{"formula": "hafnium zirconium oxide (HfZrO4)", "sg": "Pc, no. 7", "case": "substitutional scandium on the hafnium site adjacent to substitutional fluorine on the oxygen site (Sc_Hf–F_O), polar orthorhombic phase, Hf and Zr in alternate (001) planes, charge -1, spin 1/2, on the O site with 2 Hf and 1 Zr at a mean 2.11 Å, about C1 symmetry, nucleus: F with 1 Sc at 2.13 Å, 1 Hf at 2.24 Å and 1 Zr at 2.34 Å, part of the defect, 2.34 Å from the atom with the most spin", "xc": "HSE", "remark": "in a test radical the isotropic part was over 25% off the all-electron value", "isotropic ¹⁹F hyperfine coupling a [MHz]": 34.8, "axial ¹⁹F hyperfine coupling b (A∥ = a + 2b) [MHz]": 5.09}